formula	symmetry	system	method	remark	result
ZrTiSi2(100) slab	No. 11	5.1-Å-thick slab	DFT (PBE)	-	DOS near EF (about ±0.2 eV) 0.664 states/eV per atom
hexagonal close-packed Pb(0001) slab	-	8.9-Å-thick slab	DFT (PBE)	doubtful	DOS near EF (about ±0.2 eV) 0.974 states/eV per atom
GaSb	Pa-3	(001) surface, 11.3 Å film	DFT (PBE)	doubtful	DOS near EF (about ±0.2 eV) 0.067 states/eV per atom
ZrN	P63/mmc	(10-10) surface, 11.0 Å film	DFT (PBE)	-	DOS near EF (about ±0.2 eV) 0.405 states/eV per atom
MnFe	-	(101) film, about 8 Å thick ({111} on the underlying cubic axes)	PW91	doubtful	DOS near EF (about ±0.2 eV) 1.380 states/eV per atom
CsCl-type LiAg	Pm-3m	(110) surface, 6.7 Å film	DFT (PBEsol)	-	DOS near EF (about ±0.2 eV) 0.296 states/eV per atom
ReRu3	No. 194	-	DFT (PBEsol)	-	DOS near EF (about ±0.2 eV) 0.689 states/eV per atom
Nb2AsP(010) slab	No. 44	6.8-Å-thick slab	PW91	-	DOS near EF (about ±0.2 eV) 0.580 states/eV per atom
ZrTiN2(11-20) slab	No. 187	4.6-Å-thick slab	DFT (r2SCAN)	-	DOS near EF (about ±0.2 eV) 0.699 states/eV per atom
MnP-type PdSi	Pnma	(010) surface, 6.9 Å film	DFT (PBE)	-	DOS near EF (about ±0.2 eV) 0.411 states/eV per atom
TaMoN2(10-10) slab	No. 164	5.0-Å-thick slab	DFT (PBE)	doubtful	DOS near EF (about ±0.2 eV) 0.337 states/eV per atom
AgAl	No. 166	-	PW91	-	DOS near EF (about ±0.2 eV) 0.338 states/eV per atom; average Fermi velocity 10.25 10⁵ m/s